Computed values

Rb₂Te in Fm3̄m | PET-OMat-S (machine-learned potential) | shear modulus (Hill average) 5.58 GPa | Young's modulus (Hill average) 14.45 GPa | elastic constant C11 20.28 GPa | elastic constant C12 7.37 GPa | elastic constant C44 5.07 GPa | Poisson's ratio (Hill average) 0.294